Crystal; Space group; Functional; Result
hexagonal IKO₆Sb₄; No. 191; r2SCAN; "shortest Sb–O bond length 1.97 Å; shortest K–O bond length 3.33 Å; shortest Sb–I bond length 3.93 Å"
Na3Co(AsO4)(BO3); P21/m; r2SCAN+U; "shortest B–O bond length 1.33 Å; shortest As–O bond length 1.67 Å; shortest Co–O bond length 1.89 Å; shortest Na–O bond length 2.24 Å"
tetragonal Sr-Rh-Ga compound SrRhGa₅; No. 123; r2SCAN; "shortest Rh–Ga bond length 2.57 Å; minimum Ga–Ga interatomic distance 2.64 Å; shortest Sr–Ga bond length 3.11 Å"
monoclinic potassium yttrium protactinium sulfide (K₂YPaS₄); No. 10; r2SCAN+rVV10; "shortest Y–S bond length 2.77 Å; shortest Pa–S bond length 2.79 Å; shortest K–S bond length 3.14 Å"
Sr3Pt4Si2; C2/m; r2SCAN; "shortest Pt–Si bond length 2.35 Å; shortest Sr–Pt bond length 3.09 Å"
RbMnAsO; Pmc21; r2SCAN; "shortest Mn–O bond length 1.84 Å; shortest Mn–As bond length 2.45 Å; shortest Rb–O bond length 2.75 Å"
monoclinic ordered Hf₀.₅Zr₀.₅S₂; No. 12; r2SCAN+rVV10; "shortest Hf–S bond length 2.54 Å; shortest Zr–S bond length 2.56 Å"
orthorhombic vanadium molybdenum phosphide (VMo₃P₂); No. 71; r2SCAN; "shortest Mo–P bond length 2.34 Å; shortest V–P bond length 2.41 Å; shortest V–Mo bond length 2.55 Å"
monoclinic lanthanum mercury carbide (La₂HgC₂); No. 15; r2SCAN; "minimum C–C interatomic distance 1.34 Å; shortest La–C bond length 2.48 Å; shortest La–Hg bond length 3.25 Å"
Y2ScAu; Imm2; r2SCAN; "shortest Sc–Au bond length 2.79 Å; shortest Y–Au bond length 3.05 Å"
NbFe4Pt; F-43m; r2SCAN; "minimum Fe–Fe interatomic distance 2.39 Å; shortest Fe–Pt bond length 2.82 Å; shortest Nb–Fe bond length 2.82 Å"
Na3TbEr2S6; C2/m; r2SCAN; "shortest Er–S bond length 2.72 Å; shortest Tb–S bond length 2.75 Å; shortest Na–S bond length 2.89 Å"
rhombohedral La-Ni-Cu-Ga compound LaNiCuGa; No. 160; r2SCAN; "shortest Ni–Ga bond length 2.44 Å; shortest Cu–Ga bond length 2.51 Å; shortest La–Ni bond length 2.81 Å"
monoclinic BiIO₂Yb; No. 11; r2SCAN; "shortest Bi–O bond length 2.15 Å; shortest Yb–O bond length 2.31 Å; shortest Yb–I bond length 3.27 Å"
tetragonal BiNi₅Si; No. 123; r2SCAN; "shortest Ni–Si bond length 2.28 Å; shortest Ni–Bi bond length 2.66 Å"
Y10Ta4O25; Pm; r2SCAN; "shortest Ta–O bond length 1.91 Å; shortest Y–O bond length 2.17 Å"